First-principles data

trimethylsilylated α-cristobalite SiO2(101) (2.4 OSiMe3/nm², 2.4 OH/nm²), C atom (in C3H9Si; bonded to 3 H and Si; one of 3 alike) of the adsorbed product of the step O-H* + SiMe3(NMe2) → O-SiMe3* + HNMe2, adsorbed at an areal density of 0.61/nm²; PBEsol ΔSCF on r2SCAN+rVV10 geometries (remark: not checked against measurements; one of several forms of this termination; the product may have lower forms); C 1s BE shift referenced to C attached to 3 H and one Si in TMSDMA vapor -0.94 eV
InGaZnO4 in a low-density amorphous state at 4.75 g/cm³, O atom (bonded to 3 In; 3.14 Å from the defect) at an O vacancy (charge +2; the missing O was bonded to 2 In, 1 Ga and 1 Zn; nearest metals Ga at 2.1 Å, In at 2.2 Å, In at 2.7 Å, Zn at 2.9 Å and Ga at 3.1 Å); LAK on r2SCAN geometries (remark: such values missed their lab check; a learned potential made the glass; includes a lasting rearrangement of the glass); nuclear quadrupole coupling constant C_Q of ¹⁷O 5.11 MHz